Computed values

| Compound | Symmetry | System | Functional | Remark | Electron affinity (EA) [eV] | measured |
|---|---|---|---|---|---|---|
| Ge₃SiC(010) slab | Cm | d_slab = 5.5 Å | PBEsol | - | 4.26 | - |
| SrAgBi(110) slab | F4̄3m | d_slab = 7.5 Å | TM | - | 3.41 | - |
| Tl₂HfSe₃(010) slab | P2₁/m | d_slab = 5.9 Å | HISS | - | 3.43 | - |
| alpha-cristobalite SiO2 | P41212 | (101) surface, 12.3 Å film | PBEsol | - | 2.74 | SiO2 (amorphous): electron affinity 0.9 eV (298 K) |
| La₂ScInO₆(010) slab | P2₁/c | d_slab = 8.5 Å | r2SCAN+D3(BJ)-ATM | - | 2.65 | - |
| ordered CdS₀.₂Se₀.₈(100) slab | I4̄m2 | d_slab = 6.4 Å | HSE06 | - | 3.84 | - |
| Rb4SSe | R-3m | (11-20) surface, 5.5 Å film | HSE06 | - | 1.26 | - |
| PbSnS2 | Pmmn | (100) surface, 8.2 Å film | vdW-DF-cx | - | 3.58 | - |
| ordered Ba₀.₅Sr₀.₅WO₄(100) slab | I4̄m2 | d_slab = 7.8 Å | r2SCAN+rVV10 | - | 2.35 | - |
| Sr₃Bi₂ (tristrontium dibismuthide) | P3̄m1 | (112̄0) surface plane, d_slab = 11.2 Å | HSE06 | - | 2.92 | - |
| Cs₂NiH₄(100) slab | I4/mmm | d_slab = 6.1 Å | MS0 | - | 1.05 | - |
| Hf3Zr2Se10 | - | neutral Hf-on-Zr antisite in a sheet, 30-atom cell | HSEsol | - | 5.00 | - |
| TeSe₂ | C2/m | sheet, 4-layer | r2SCAN+rVV10 | - | 4.20 | - |
| double perovskite MgLa₂ZrO₆(010) slab | - | d_slab = 8.6 Å | WC | - | 1.78 | - |
| Li₂Ba₂ZrS₅(010) slab | C2/m | d_slab = 6.0 Å | HSE06 | - | 3.62 | - |
| WMoSSe3 | Pm | sheet, 2 layers | LDA | doubtful | 4.58 | - |
| Ca₂NbN₃(100) slab | C2/c | d_slab = 9.2 Å | HSE06 | - | 2.47 | - |
| RbAgC₂(110) slab | P4/mmm | d_slab = 12.6 Å | r2SCAN+rVV10 | - | 2.35 | - |
| ZnAs₂F₁₂ | P1̄ | sheet, 2-layer | SCAN+rVV10 | - | 6.15 | - |
| orthorhombic-I HfO2 | Pbca | (010) surface, 5.0 Å film | HISS+SOC | - | 2.75 | HfO2 (phase not stated): electron affinity 2.7 eV |
| CuAlSeTe(010) slab | Cc | d_slab = 12.2 Å | HISS | - | 3.69 | - |
| Na₃Ba₃AsSb₂ | - | (10-10) film, roughly 7 angstroms thick, using the ordered phase's crystallographic axes | PBEsol+D3 | - | 1.94 | - |
| KGdTe₄(100) slab | P4/nbm | d_slab = 13.5 Å | HSE12s | - | 3.64 | - |
| SnAu2F8 | P-1 | sheet, 1 layer | OFR2 | - | 7.03 | - |